DFT results

We ran HSE06 on r2SCAN geometries on an O atom (bonded to 3 In; 3.77 Å from the defect) at interstitial H (charge +1; as a hydroxyl; nearest metals Zn at 2.2 Å, Ga at 2.4 Å, Zn at 2.4 Å, In at 2.6 Å and In at 2.8 Å) in a-InGaZnO (In:Ga:Zn = 2:1:1) (remark: such values missed their lab check; a learned potential made the glass) and found that its C_Q (e²qQ/h) of ¹⁷O is 4.62 MHz. When 1,3-dimethylimidazol-2-ylidene adsorbed on amorphous HfO2 with 6.7 OH per nm² (coverage 0.84 per nm², intact) is calculated with ωB97M-V//r2SCAN+rVV10 (remark: not checked against measurements; one small patch, and a learned potential made the glass), the adsorption energy, negative when adsorption is favourable is -1.79 eV. When the reaction Mg(NMe3)* + 2 Cl* → Mg vacancy + MgCl2(NMe3)(g) at a top Mg atom (originally bonded to 5 Cl) on (10-14) MgCl₂ (1.56 nm² cell) is calculated with ωB97M-V//r2SCAN+rVV10 (remark: not checked against measurements), the desorption energy of the volatile etch product is 3.20 eV. We ran HISS on interstitial B in 4H-SiC [P63mc] (net spin 1 μB at charge +2 and 0 μB at charge +1) (remark: this method missed its lab check) and found that its (2+/+) CTL above the VBM is 1.83 eV and its (2+/+) CTL below the CBM is 1.85 eV. We ran GGA-PBEsol on the band of the N-C stretch of CH2 bonded to C and N (mixed with the N-C stretch of CH3 bonded to N; skeletal bend at Hf bonded to two N and two O; 2 modes per cell) at the reacting site after the step O-H* + O-Hf(NEtMe)3* → (O)2Hf(NEtMe)2* + HNEtMe (earlier: Hf(NEtMe)4 binds at O-H and loses NEtMe as HNEtMe) on amorphous SiO₂ surface with 4.1 OH groups per nm² (1.5 nm² cell) (remark: one small patch, and a learned potential made the glass; the product may have lower forms) and found that its ⟨d⟩ of the stretching bonds is 1.454 Å. When a surface Al atom (bonded to 6 Ni and 4 Al, and to C of the adsorbate; level with the adsorbate-free surface's top heavy atom) beside reacted CF (split into C (on Al and Ni) and F (on Al)) on bare NiAl(110) (coverage 1.08 per nm²) is calculated with r2SCAN ΔSCF on r2SCAN+rVV10 geometries (remark: its lab check passed, but had no case like this; other products may be lower), the Al 2p3/2 CLS relative to the substrate component is 0.17 eV, the initial-state contribution to the Al 2p3/2 core-level shift relative to the substrate peak is 0.33 eV and the final-state (screening) contribution to the Al 2p3/2 binding energy shift from the substrate line is -0.16 eV. We ran HSE06 ΔSCF on r2SCAN geometries on a Zn atom (neighbours O at 1.92, 2.03 and 2.24 Å; H at 1.67 Å; nearest metal Zn at 2.88 Å; 1.67 Å from the defect) at an O vacancy holding one H (charge -1; as H on metal; the missing O was bonded to 2 In and 2 Zn; nearest metals In at 1.5 Å, In at 2.1 Å, Zn at 2.5 Å, Zn at 2.6 Å and Ga at 3.9 Å) in amorphous InGaZnO4 of low density (5.24 g/cm³) (remark: not checked against measurements; a learned potential made the glass; metals trap two of the electrons, and in HSE06 such forms are almost never as stable as charge +1; without the cell's charged background, about 0.2 eV higher per unit of positive charge) and found that its Zn 2p core-level shift (CLS) from the mean Zn binding energy in the pristine film is 0.48 eV. When the removal of one surface atom as SiH2(g) on Si(111) slab with H surface coverage of 2.6 atoms per square nanometre, built from the bare (2×2) surface with adatoms and rest atoms (1.53 nm² cell) is calculated with HSE06//r2SCAN+rVV10 (remark: not checked against measurements; a rebuilt layer, which a real surface needn't reach; an upper bound), the minimum removal energy over the sites sampled, any ligands coming from the surface is 5.34 eV.